Calculations on TaMnFeSn (space group F-43m) (at 300 K) with r2SCAN meta-GGA yield a frequency at 50% cumulative lattice thermal conductivity of 72 cm⁻¹ and a frequency at 90% cumulative lattice thermal conductivity of 127 cm⁻¹.